Calculated properties

Formula; Symmetry; Theory; Remark; Alloy formation enthalpy from the R-3m parent compounds B6Sb and B6P [meV atom⁻¹]
B12SbP; R3m; r²SCAN; doubtful: it includes the strain energy of another functional's geometry; 22.88